Calculated properties

Ge in solid solution in molybdenum monocarbide [P$\bar{6}$m2] (rich limits set by the pure elements or spontaneous vacancies, ignoring other compounds) was studied in optB86b-vdW on r2SCAN geometries (remark: the same calculation in r2SCAN missed its lab check), where its equilibrium activation energy Q for diffusion via C vacancies in the Mo-rich limit, measured from its lowest-energy site equals 4.17 eV and its Q (V_C mechanism, equilibrium, C-rich, from the most stable site) equals 4.62 eV. Within RPBE on r2SCAN geometries, Be in solid solution in titanium(IV) carbide [Fm$\bar{3}$m] (rich limits set by the pure elements or spontaneous vacancies, ignoring other compounds) (remark: the same calculation in r2SCAN missed its lab check) is found to have an equilibrium activation energy Q for diffusion via C vacancies in the Ti-rich limit, measured from its lowest-energy site of 1.72 eV and a Q (V_C mechanism, equilibrium, C-rich, from the most stable site) of 2.58 eV.